Calculated properties

bare W(110) slab, reaction RuCpEt(CO)2 → Ru(C5H5)(CO)2* + Et* (RuCpEt(CO)2 = dicarbonyl(cyclopentadienyl)(ethyl)ruthenium), 1.13 nm² cell by rev-vdW-DF2//r2SCAN+rVV10 (remark: r2SCAN+rVV10 missed its lab check on barriers) => Ea from the adsorbed state 0.51 eV, apparent barrier (transition state vs. separated reactants) -3.38 eV